Compound  Space group  System  Functional  Remark  Result
InP  F-43m  in shear on (001) along [110], other stresses relaxed  DFT-PBEsol  the same calculation in r2SCAN missed its lab check  ideal shear strength (first peak of the true stress) 8.96 GPa
aluminum nitride  P63mc  ordered alloy with iron at a site fraction x = 1/8 on the aluminum sublattice, wurtzite structure, neutral Al7FeN8 cell of symmetry P3m1, in shear on (10-10) along [-12-10], other stresses relaxed  HSE06 on r2SCAN geometries  not checked against measurements; earlier instabilities weren't tested  ideal shear strength (estimated at r2SCAN's peak strain) 17.7 GPa
nickel monoaluminide  Pm-3m  in shear on (110) along [1-11], other stresses relaxed  DFT-PBEsol  the same calculation in r2SCAN missed its lab check  ideal shear strength (first peak of the true stress) 9.25 GPa
hafnium oxide  P21/c  baddeleyite structure, axes a < b < c, β = 100°, in shear on (110) along [00-1], other stresses relaxed  DFT-r2SCAN  this method missed its lab check  ideal shear strength (first peak of the true stress) 8.65 GPa; ratio of the ideal strength to the shear modulus 0.094
titanium nitride  Fm-3m  under a constant hydrostatic pressure of 4 GPa, in shear on (110) along [1-10], other stresses relaxed, stress and strain counted from the hydrostatic state  DFT-r2SCAN  not checked against measurements; in r2SCAN an instability sets in before the peak  ideal shear strength (first peak of the true stress) 33.4 GPa; engineering shear strain at the peak stress 21 %
silicon  Fd-3m  ordered alloy with carbon at a site fraction x = 1/16 on the silicon sublattice, neutral Si15C cell of symmetry F-43m, in shear on (111) along [11-2], other stresses relaxed  RPBE  not checked against measurements; earlier instabilities weren't tested  ideal shear strength (first peak of the true stress) 7.26 GPa; engineering shear strain at the peak stress 28 %; change in the ideal shear strength from the pure host's -6.9 %
zirconium diboride  P6/mmm  AlB2-type structure, in shear on (10-10) along [-12-10], other stresses relaxed  DFT-PBEsol  the same calculation in r2SCAN missed its lab check  ideal shear strength (first peak of the true stress) 41.2 GPa
alumina  R-3c  corundum-type structure, in shear on (0001) along [1-100], other stresses relaxed  DFT-PBEsol  the same calculation in r2SCAN missed its lab check  ideal shear strength (first peak of the true stress) 17.3 GPa
aluminum arsenide  F-43m  in shear on (111) along [1-10], other stresses relaxed  DFT-r2SCAN  this method missed its lab check  ideal shear strength (first peak of the true stress) 7.64 GPa; ratio of the ideal strength to the shear modulus 0.209
aluminum  Fm-3m  under a constant hydrostatic tension of 2 GPa, in shear on (111) along [11-2], other stresses relaxed, stress and strain counted from the hydrostatic state  RPBE  not checked against measurements; in r2SCAN an instability sets in before the peak  ideal shear strength (first peak of the true stress) 2.67 GPa; engineering shear strain at the peak stress 19.8 %
tungsten carbide  P-6m2  WC-type structure, in shear on (10-10) along [-12-10], other stresses relaxed  RPBE  the same calculation in r2SCAN missed its lab check  ideal shear strength (first peak of the true stress) 40.5 GPa
silicon nitride  P63/m  β-Si3N4-type structure, in shear on (10-10) along [-12-10], other stresses relaxed  RPBE  the same calculation in r2SCAN missed its lab check; the crystal gives way abruptly  ideal shear strength (first peak of the true stress) 25.4 GPa